compound	space group	case	method	remark	result
bare Cu(111) surface	-	reaction [C6H5N]H* + SiH3(NiPr2) → [C6H5N]SiH3* + HNiPr2 (SiH3(NiPr2) = (diisopropylamino)silane) at a full inhibitor layer of aniline (bound by aniline → C6H6N* + ½ H2; 5.4 per nm²), 1.48 nm² cell	r2SCAN+rVV10	not checked against measurements; from a constrained structure, not a true saddle	saddle-point energy relative to the isolated reactants 5.91 eV; activation barrier from the adsorbed state 6.33 eV
SiMe3(NEt2) adsorbed on bare α-MoO3(010)	-	coverage 0.77 per nm², intact	rev-vdW-DF2//r2SCAN+rVV10	not checked against measurements; the gap nearly closes, so it's sensitive to the cell and method; at best metastable, as a reacted form is lower in r2SCAN+rVV10	adsorption energy (negative if bound) -0.92 eV
monoclinic HfO2(-111) hydroxylated to 2.3 bridged and 2.3 terminal OH groups/nm²	-	P atom (bonded to 3 H, and to Hf of the surface) of intact adsorbed PH3, coverage 0.76 per nm²	r2SCAN+rVV10	-	min. P-H bond distance 1.41 Å; longest P–H bond length 1.42 Å; r(P_ads–Hf_surf) 2.88 Å; height h above the top non-H atom of the adsorbate-free slab 1.0 Å
a-In–Ga–Zn–O with cation ratio In:Ga:Zn = 1:1:2	-	O atom (neighbours Zn at 1.94 Å (which has 4 O), In at 2.13 Å (5 O), In at 2.27 Å (4 O), In at 2.38 Å (5 O); 3.78 Å from the defect) at an O vacancy (charge 0; the missing O was bonded to 2 In and 1 Ga; nearest metals In at 2.0 Å, In at 2.4 Å, Ga at 2.6 Å, Zn at 3.1 Å and In at 3.8 Å)	r2SCAN	not checked against measurements; a learned potential made the glass; with the core hole its sign may differ	initial-state chemical shift of the O 1s binding energy from its mean in the defect-free film 0.33 eV; O 1s binding energy shift without final-state effects, relative to the same atom in the absence of the defect 0.62 eV
isolated Ag⁰–La⁰ atom pair	-	lowest electronic state found, relative to the separate atoms	scalar-relativistic ωB97M-V	not checked against measurements	interatomic potential at 2.4 Å -0.528 eV
NiSi (nickel monosilicide)	Pnma	(111) slab, outer planes as cut: Ni/Si/Ni/Si at depths of 0.0/0.7/1.0/1.1 Å, axes: 5.2 × 3.4 × 5.6 Å	r2SCAN+rVV10//rev-vdW-DF2	not checked against measurements	γ_surf 2.07 J/m²
gas-phase dissociation SiH(NHtBu)⁻ → Si(NHtBu) + H⁻	-	-	ωB97M-V//ωB97X-D3(BJ)	not checked against measurements; more diffuse functions might bind the anion more; the ion is at best metastable	energy change on dissociation at 0 K 2.41 eV
V_O in low-density a-InGaZnO4 (5.24 g/cm³)	-	mean over sites	HISS	a learned potential made the glass; not checked against measurements	lowest single-hop barrier, charge +2, vacancy moving 0.78 eV